First-principles data

With r2SCAN+rVV10, we obtain for the reaction WCl5 → WCl4* + Cl* at a full inhibitor layer of butanethiol (bound by BuSH → C4H9S* + ½ H2; 6.1 per nm²) on bare W(110) surface (1.48 nm² cell) (remark: the inhibitors move aside, over an unknown barrier) a transition-state W-Cl distance of the reacting pairs, shorter of the two of 3.11 angstrom, a longer forming-or-breaking W-Cl distance at the TS of 3.65 angstrom and a transition-state W–W distance between the reacting atoms of 2.77 angstrom.